Computed values

Calculations on IrBaGe [P4/nmm] ((001) plane strained biaxially by +1.5%) with DFT-HSE06 (remark: doubtful: it relaxed to a cell whose proportions differ from the given one's by over 8%) yield a density of states within about 0.2 eV of the Fermi level of 0.602 states/eV per atom, an energy relative to the unstrained cell of 5.802 meV/atom and a mean in-plane stress, positive in tension of 2.014 GPa.
Calculations on Zn3CdTe4 [P-4m2] ((001) plane strained biaxially by -1.6%) with PBEsol+U yield an energy relative to the unstrained cell of 2.952 meV/atom and a mean in-plane stress, positive in tension of -0.973 GPa.
Calculations on Zn4As2IBr [I-4] ((100) plane strained biaxially by +0.8%) with MACE-MPA-0 (machine-learned potential) yield an energy relative to the unstrained cell of 0.379 meV/atom and a mean in-plane stress, positive in tension of 0.275 GPa.
With PET-OMat-S (machine-learned potential), we obtain for Y3ScCu4 [P4/mmm] a lowest optical phonon at the zone centre (negative if imaginary) of 57.87 cm⁻¹.
Calculations on Sc2O2Se [P-3m1] with r2SCAN+rVV10 yield a hole mass (harmonic mean over directions) of 0.490 m_e.
With PET-OMAD-S (machine-learned potential), we obtain for La4ZnMgN4 [Cmmm] an elastic Debye temperature of 297.1 K.
Calculations on Nb4AsP3 [C2] with DFT-PBEsol yield a lowest optical phonon at the zone centre (negative if imaginary) of 145.8 cm⁻¹.
Calculations on Mo4B2SnGe [P-6m2] with DFT-r2SCAN yield a resistivity from phonons at 300 K (in the basal plane) of 24.11 μΩ cm, a resistivity from phonons at 300 K (along c) of 57.66 μΩ cm, an electron-phonon coupling constant λ of 0.479 and an electrons' mean free path at 300 K of 5.085 nm.
Calculations on MgHgSe2 [Pmc21] (under biaxial strain of +3.6% in the (001) plane, other dimensions fixed) with PET-OMAD-S+D3(BJ) (machine-learned potential) yield an energy relative to the unstrained cell of 22.82 meV/atom and a mean in-plane stress, positive in tension of 3.566 GPa.
With DFT-HSE06, we obtain for ZnAgCuGeS4 [I-4] a volume of 20.3 Å³/atom.
With HSE06+D3(BJ), we obtain for SnBrI3 [P21] (P = 4 GPa) (remark: doubtful) a lowest optical phonon at the zone centre (negative if imaginary) of 20.68 cm⁻¹.
With GFN1-xTB (tight binding), we obtain for GaAl4P5 [I-4] (-1.6% biaxial strain in the (001) plane) a volume of 21.3 Å³/atom.
Calculations on InKRb2I2Br2 [P2/m] with DFT-r2SCAN yield a formation energy of -1.63 eV/atom.
Calculations on Al5GaPAs5 [P3m1] ((0001) plane strained biaxially by +2.4%) with DFT-PBEsol (remark: without LO-TO splitting) yield a highest zone-center phonon frequency of 424 cm-1.
With r2SCAN+D3(BJ), we obtain for IrOI2 [Immm] (remark: doubtful; without LO-TO splitting) a highest zone-center phonon frequency of 773 cm-1.
With WC, we obtain for Al2GaBSb4 [Amm2] a formation energy of 0.12 eV/atom.
With DFT-HSE06, we obtain for Ga7N3Sb2As2 [P1] a density of 6.002 g/cm³, a mean distance to the nearest neighbour of 2.170 Å, a lattice constant a of 6.422 Å, a lattice constant b of 6.451 Å, a lattice constant c of 6.456 Å and a mean distance from As to its 4 nearest neighbours of 2.462 Å.
Calculations on Y2SSe2 [Immm] with DFT-PBEsol yield a transverse speed of sound in a polycrystal of 2.387 km/s and an elastic Debye temperature of 264.1 K.
With DFT-PBEsol, we obtain for Ge3Si [Pmma] ((010) plane strained biaxially by -3%) a volume of 21.1 Å³/atom.
With N12, we obtain for RhAuO2 [P63/mmc] a bulk modulus of 182 GPa.
With CHGNet 0.3.0 (machine-learned potential), we obtain for AlBAs2 [R3m] (-2% [1-100] uniaxial strain) (remark: doubtful: it relaxed to a cell whose proportions differ from the given one's by over 8%) a volume of 18.0 Å³/atom.
Calculations on Pb2Sb2STe4 [R3m] with DFT-HSE06 yield a calculated band gap of 0.43 eV.
Calculations on KAgC2N2 [C2/m] with DFT-PBEsol yield a highest zone-centre vibration of the computed cell of 2168 cm⁻¹.
Calculations on TlCdP3O6 [R3] with DFT-PBEsol yield an elastic constant C33 of 96.02 GPa, an elastic constant C44 of 16.85 GPa, a Poisson's ratio (Hill average) of 0.317, a longitudinal speed of sound in a polycrystal of 3.688 km/s, a transverse speed of sound in a polycrystal of 1.910 km/s and an elastic Debye temperature of 247.8 K.
With DFT-PBEsol, we obtain for BaLi2GeSe2S2 [Fmm2] a hole mass (harmonic mean over directions) of 0.795 m_e, a shear modulus (Hill average) of 19.86 GPa, a Young's modulus (Hill average) of 50.89 GPa, a Poisson's ratio (Hill average) of 0.281 and a longitudinal speed of sound in a polycrystal of 4.052 km/s.
With DFT-PBEsol, we obtain for half-Heusler CoVSb (P = 2.5 GPa) a net magnetic moment of 0.33 μB/atom. Experimentally, CoVSb (C1_b half-Heusler, F-43m) at ambient pressure has a saturation moment per atom of 0.06 μB.
Calculations on wurtzite MgSe ((11-20) plane strained biaxially by +1.2%) with PET-OMat-S (machine-learned potential) yield a volume of 27.3 Å³/atom.
With DFT (LDA), we obtain for Zr2Ge [P4/nmm] a lowest optical phonon at the zone centre (negative if imaginary) of 107.1 cm⁻¹.
With rSCAN, we obtain for Zr3Pd [Pm-3n] a formation energy of -0.32 eV/atom.
Calculations on YFe2GeSi [I4mm] (+1.5% biaxial strain in the (001) plane) with HISS (remark: doubtful: the cell isn't fully relaxed) yield a density of states within about 0.2 eV of the Fermi level of 0.440 states/eV per atom, a spin polarisation near the Fermi level of -48.36 %, a largest spin moment on one atom of 3.108 μB, an energy relative to the unstrained cell of 70.02 meV/atom and a mean in-plane stress, positive in tension of 6.164 GPa.
Calculations on KFr2AsH2F4 [I4/mmm] with DFT-PBEsol yield a lowest optical phonon at the zone centre (negative if imaginary) of -50.68 cm⁻¹, a mean electronic relative permittivity of 3.420, a long-wavelength refractive index (mean over directions) of 1.849 and a birefringence (extraordinary less ordinary index) of 0.280.
Calculations on GaZr2C [R-3m] with DFT-PBEsol yield a density of states within about 0.2 eV of the Fermi level of 0.346 states/eV per atom, a mean Fermi velocity of 5.055 10⁵ m/s, a shear modulus (Hill average) of 82.80 GPa, a Young's modulus (Hill average) of 206.3 GPa, a Drude plasma energy (mean over directions) of 4.084 eV and a Drude plasma energy (in the basal plane) of 4.634 eV.